First-principles data

transition-state theory on optB88-vdW//r2SCAN+rVV10 gives the reaction Ru(cymene)(chd·H)* + H2 → RuH(cymene)(chd·H)* + H* (with that H on an atom that held the fragment) on a-HfO2:OH (6.7 per nm²) with O-Ru(cymene)(chd·H)* from the O-H* + Ru(cymene)(chd) step (1.19 nm² cell, gas at 10 Pa) (remark: not checked against measurements; a lower path may exist; one patch of a glass that a learned potential made; with estimated vibrations) a base-10 logarithm of the unimolecular rate constant from the adsorbed state in s⁻¹ at 250 °C of -2.1.

transition-state theory on rev-vdW-DF2//r2SCAN+rVV10 gives the reaction [C6H6N]* + MoF6 → F* + [C6H6N]MoF5* at a full inhibitor layer of aniline (bound by aniline → C6H6N* + ½ H2; 2.7 per nm²) on pristine W(110) (1.48 nm² cell, gas at 10 Pa) (remark: not checked against measurements; an unconfirmed saddle; with estimated vibrations) a base-10 logarithm of the unimolecular rate constant from the adsorbed state in s⁻¹ at 400 °C of 4.9.

transition-state theory on HSE06-D3(BJ)//r2SCAN+rVV10 predicts that the reaction HfCl4 → HfCl3* + Cl* on amorphous SiO2 dried to 1.4 free OH per nm², with strained Si atoms exposed (1.45 nm² cell, gas at 10 Pa) (remark: r2SCAN+rVV10 missed its lab check on sticking probabilities; one patch of a glass that a learned potential made; other bonds change too; the slab has a lower form; with estimated vibrations) has a base-10 logarithm of the unimolecular rate constant from the adsorbed state in s⁻¹ at 250 °C of 2.9.

transition-state theory on rev-vdW-DF2//r2SCAN+rVV10 predicts that the reaction [C2H5S]* + Ru(tmm)(CO)3 → [C2H5S]Ru(tmm)(CO)2* + CO (Ru(tmm)(CO)3 = tricarbonyl(trimethylenemethane)ruthenium) at a full inhibitor layer of diethyl disulfide (bound by Et2S2 → 2 C2H5S*; 2.5 per nm²) on pristine Ru(0001) (1.57 nm² cell, gas at 10 Pa) (remark: not checked against measurements; from a constrained structure, not a true saddle; with estimated vibrations) has a base-10 logarithm of the unimolecular rate constant from the adsorbed state in s⁻¹ at 250 °C of -19.2.

transition-state theory on rev-vdW-DF2//r2SCAN+rVV10 gives the reaction [C4H9S]* + Ta(NtBu)(NMe2)3 → NMe2* + [C4H9S]Ta(NtBu)(NMe2)2* (Ta(NtBu)(NMe2)3 = (tert-butylimido)tris(dimethylamido)tantalum) at a full inhibitor layer of butanethiol (bound by BuSH → C4H9S* + ½ H2; 6.1 per nm²), less one molecule per cell, on pristine Cu(111) (1.48 nm² cell, gas at 10 Pa) (remark: not checked against measurements; a higher saddle may lie on the way; a surface atom is drawn up, over an unknown barrier; an inhibitor lifts off the surface, over an unknown barrier; an unconfirmed saddle; includes a rearrangement of the surface; the top may be a constrained point on the way into the layer; with estimated vibrations) a base-10 logarithm of the unimolecular rate constant from the adsorbed state in s⁻¹ at 250 °C of -11.7.

transition-state theory on HSE06-D3(BJ)//r2SCAN+rVV10 predicts that the reaction SiMe3(NMe2) → SiC4H12N* + CH3* (SiMe3(NMe2) = (dimethylamino)trimethylsilane) on clean, unfunctionalized surface of amorphous Al2O3 (1.11 nm² cell, gas at 10 Pa) (remark: r2SCAN+rVV10 missed its lab check on sticking probabilities; one patch of a glass that a learned potential made) has a base-10 logarithm of the unimolecular rate constant from the adsorbed state in s⁻¹ at 250 °C of 2.9, a log10(k_−1/s⁻¹) for the reverse step at 250 °C of -2.7 and a log10 of the forward rate per site in s⁻¹ at 250 °C, ignoring the reverse reaction of 2.9.

transition-state theory on rev-vdW-DF2//r2SCAN+rVV10 gives the reaction MoO2Cl2 → MoO2Cl* + Cl* at a full inhibitor layer of butanethiol (bound by BuSH → C4H9S* + ½ H2; 5.0 per nm²) on O-precovered Mo(110) (θ = 0.5 ML, threefold hollows, 2×1 structure) (1.82 nm² cell, gas at 10 Pa) (remark: not checked against measurements; from a constrained structure, not a true saddle; the inhibitors move aside, over an unknown barrier; the top may be a constrained point on the way into the layer; with estimated vibrations) a base-10 logarithm of the unimolecular rate constant from the adsorbed state in s⁻¹ at 400 °C of 3.4.